Formula  Space group  Functional  Cell volume per atom [Å^3/atom]
TaAs  I41md  PET-OMAD-S (machine-learned potential)  17